DFT results

Mn₂Al₅ [C2/m] was studied in r2SCAN + spin-orbit coupling, where its orbital moments (spins along [1 0 0.08], Mn) equals 0.021 μB and its orbital moments (spins along [0.10 0 1], Mn) equals 0.017 μB.
Within r2SCAN + spin-orbit coupling, Nb₃Mn₂Ga₃ [Immm] is found to have an orbital moments (spins along b, Mn) of 0.013 μB and an orbital moments (spins along a, Mn) of 0.010 μB.
Zr₄FeSi [P4/mcc] was studied in r2SCAN + spin-orbit coupling, where its orbital moments (spins along a, Zr) equals -0.008 μB.
Within r2SCAN + spin-orbit coupling, Zr3MnRh2 [P4/mmm] is found to have an orbital moments (spins along c, Mn) of 0.001 μB and an orbital moments (spins along a, Mn) of 0.005 μB.
Within r2SCAN + spin-orbit coupling, NiCo₂IrSe₈ [P2/m] is found to have an orbital moments (spins along [0.17 0 1], Ni) of 0.071 μB and an orbital moments (spins along [0.17 0 1], Co) of 0.067 μB.
Hf2FeZn [P4/mmm] was studied in r2SCAN + spin-orbit coupling, where its orbital moments (spins along c, Hf) equals -0.031 μB, its orbital moments (spins along c, Zn) equals -0.003 μB, its orbital moments (spins along [110], Hf) equals -0.033 μB and its orbital moments (spins along [110], Fe) equals 0.034 μB.
Fe₈Co₂Zn [C2/m] was studied in r2SCAN + spin-orbit coupling, where its orbital moments (spins along [−0.01 0 1], Co) equals 0.070 μB, its orbital moments (spins along [−0.01 0 1], Zn) equals -0.003 μB, its orbital moments (spins along [302], Co) equals 0.071 μB and its orbital moments (spins along [302], Zn) equals -0.002 μB.
Ni2CoSb [P4/mmm] was studied in r2SCAN + spin-orbit coupling, where its orbital moments (spins along c, Sb) equals 0.002 μB and its orbital moments (spins along a, Sb) equals 0.003 μB.